DFT results

Calculations on ZnGeN2 in P3m1 with GGA-PBEsol yield a ρ_calc of 5.968 g/cc, a mean NN distance of 1.881 Å, an a-axis length of 3.175 Å, a c-axis length of 5.291 Å and a shortest interatomic distance involving Zn of 1.958 Å.
With GGA-PBE, we obtain for Mn3S4 (manganese sulfide) in #227 (remark: not the ground state) a ρ_calc of 3.749 g/cc, a mean NN distance of 2.379 Å, an a-axis length of 10.13 Å and a mean first-shell distance at the Mn site of 2.420 Å.
With GGA-PBE, we obtain for HfSi2O6 in #5 a ρ_calc of 3.763 g/cc, a mean NN distance of 1.666 Å, an a-axis length of 9.911 Å, a b of 5.009 Å, a c-axis length of 5.881 Å and a β angle of the conventional unit cell of 91.75 °.
With GGA-PBE, we obtain for Ca2MgPbGe2 in I-4 a ρ_calc of 4.369 g/cc, a mean NN distance of 3.011 Å, an a-axis length of 7.035 Å and a c-axis length of 14.04 Å.
With GGA-PBE, we obtain for ordered Sn0.125Ge0.875 in #215 a ρ_calc of 5.119 g/cc, a mean NN distance of 2.534 Å, an a-axis length of 5.881 Å and a mean bond length between the Ge site and its 4 nearest neighbours of 2.536 Å.
With GGA-PBE, we obtain for β-Si3N4 in #176 (started as P63) a ρ_calc of 3.130 g/cc, a mean NN distance of 1.745 Å, an a-axis length of 7.664 Å, a c-axis length of 2.926 Å and a shortest interatomic distance involving Si of 1.743 Å. When Si3N4 (P63/m) is measured, the density is 3.2 g/cm³ (ceramic, hot-pressed, >95% Si3N4) and a = 7.607, c = 2.911 Å (β).
Calculations on GaNbS2Se2 in P2/m with PBE+D3(BJ) yield a ρ_calc of 5.068 g/cc, a mean NN distance of 2.482 Å, an a-axis length of 5.680 Å, a b of 3.477 Å, a c-axis length of 6.390 Å and a β angle of the conventional unit cell of 92.77 °.
With r²SCAN, we obtain for TlNbS3 (thallium niobium sulfide) in #62 a ρ_calc of 5.546 g/cc, a mean NN distance of 2.512 Å, an a-axis length of 9.318 Å, a b of 3.519 Å, a c-axis length of 14.37 Å and a mean bond length between the Nb site and its 6 nearest neighbours of 2.488 Å.